compound; case; theory; remark; result
amorphous Al2O3 with 7.2 OH per nm²; "reaction [C6H6N]* + AlMe2(OiPr) → Me* + [C6H6N]AlMe(OiPr) (AlMe2(OiPr) = isopropoxodimethylaluminium) at a full inhibitor layer of aniline (bound by aniline + OH* → C6H6N* + H2O; 4.5 per nm²), 1.11 nm² cell"; HSE06-D3(BJ)//r2SCAN+rVV10; "not checked against measurements; one patch of a glass that a learned potential made; the slab has a lower form"; "reaction energy (from the separated reactants to the adsorbed products) -0.28 eV; reaction energy (from the separated reactants to the separated products) 0.62 eV"
non-crystalline Si3N4 with 4.3 surface NH2 and 4.3 surface NH per square nanometer; reaction Ru(tmm)(CO)3 → Ru(tmm)(CO)2* + CO (Ru(tmm)(CO)3 = tricarbonyl(trimethylenemethane)ruthenium), cell footprint 1.16 nm²; r2SCAN+rVV10; "not checked against measurements; its edge-sharing tetrahedra may be unusually reactive; one patch of a glass that a learned potential made; the slab has a lower form"; "reaction energy (from the separated reactants to the adsorbed products) 0.17 eV; reaction energy (from the separated reactants to the separated products) 0.40 eV; desorption energy of the gaseous product 0.23 eV"
the reaction WOI* → WI* + O* on Si-terminated tetragonal WSi2(112); -; rev-vdW-DF2; "this method puts whole depositions too far uphill; the surface itself rearranges"; reaction energy (each species adsorbed separately) 0.07 eV
otherwise Cl-passivated Si(001)-2×1 surface; "reaction SiH2(g) → SiH2* (addition to dangling bonds; the Si atom bridges the two sites) at the two atoms of one dimer (bare Si and bare Si), cell cross-section 2.36 nm² parallel to the surface"; rev-vdW-DF2//r2SCAN+rVV10; "not checked against measurements; a structure isn't fully relaxed"; reaction energy (from the separated reactants to the product) -3.52 eV
the reaction SiF4* → SiF3* + F* on Mo(321) precovered with 16.2 Si per nm²; 1.11 nm² cell; rev-vdW-DF2; "not checked against measurements; the surface itself rearranges"; reaction energy (each species adsorbed separately) -0.27 eV
the reaction CH2CHC* → CHCHC* + H* on Si-terminated C49-TiSi2(021) (axes a < c < b); -; r2SCAN+rVV10//rev-vdW-DF2; not checked against measurements; reaction energy (each species adsorbed separately) -0.30 eV
reaction Ir(acac)* + H* → Ir* + Hacac* on Ir(211); Hacac: acetylacetone (enol), acac: acetylacetonate; rev-vdW-DF2; this method puts whole depositions too far uphill; reaction energy (each species adsorbed separately) 0.44 eV
bare Ru(0001) surface; "reaction [C2H5S]* + HfCl4 → Cl* + [C2H5S]HfCl3 at a full inhibitor layer of diethyl disulfide (bound by Et2S2 → 2 C2H5S*; 2.5 per nm²), cell footprint 1.57 nm²"; rev-vdW-DF2//r2SCAN+rVV10; not checked against measurements; reaction energy (from the separated reactants to the separated products) 1.19 eV
SiCl3CH3* → CH3* + SiCl3* over Ni-terminated δ-Ni2Si (100) (b < a < c); -; optB88-vdW//rev-vdW-DF2; not checked against measurements; reaction energy (each species adsorbed separately) -0.18 eV
Me-amd ligand loss from AlH2(Me-amd)* to give AlH2* and Me-amd* on Al3Sc(111) with Al/Sc termination; Me-amd: N,N'-dimethylacetamidinate; optB88-vdW//rev-vdW-DF2; this method puts whole depositions too far uphill; reaction energy (each species adsorbed separately) -0.43 eV
SiO2 (amorphous, dried, strained exposed Si, 1.4 free OH/nm²); reaction O-H* + SiMe3(NMe2) → O-SiMe3* + HNMe2 (SiMe3(NMe2) = (dimethylamino)trimethylsilane), cell footprint 1.45 nm²; HSE06-D3(BJ)//r2SCAN+rVV10; "not checked against measurements; one patch of a glass that a learned potential made; the slab has a lower form"; "reaction energy (from the separated reactants to the adsorbed products) -1.60 eV; reaction energy (from the separated reactants to the separated products) -1.11 eV; desorption energy of the gaseous product 0.49 eV"
decomposition of adsorbed PH2 to adsorbed PH and adsorbed H on the silicon-terminated (10-11) face of hexagonal MoSi2; -; RPBE//rev-vdW-DF2; "not checked against measurements; the surface itself rearranges"; reaction energy (each species adsorbed separately) 0.04 eV
the reaction SiHCH2CHCH2* → SiCH2CHCH2* + H* on Si-terminated MnP-type RhSi(011) (axes b < a < c); -; optB88-vdW//rev-vdW-DF2; not checked against measurements; reaction energy (each species adsorbed separately) 0.08 eV
splitting of chemisorbed CH3C(CH)N into adsorbed CH3C(C)N and a hydrogen adatom on Al-terminated Al3Ta(110); -; rev-vdW-DF2; not checked against measurements; reaction energy (each species adsorbed separately) 0.48 eV
CH3N(CH3)CH2CHN(C)CH3* → CH3N(CH2)CH2CHN(C)CH3* + H* on Al/Co-terminated CoAl(110); -; rev-vdW-DF2; not checked against measurements; reaction energy (each species adsorbed separately) -0.36 eV
amorphous HfO2 with 6.7 OH per nm²; "reaction MoO2Cl2 → MoO2Cl* + Cl* at a full inhibitor layer of butanethiol (bound by BuSH + OH* → C4H9S* + H2O; 3.3 per nm²), less one molecule per cell,, 1.19 nm² cell"; optB88-vdW//r2SCAN+rVV10; "not checked against measurements; in the adsorbed product the ligand only bridges to the surface; one patch of a glass that a learned potential made"; reaction energy (from the separated reactants to the adsorbed products) -1.23 eV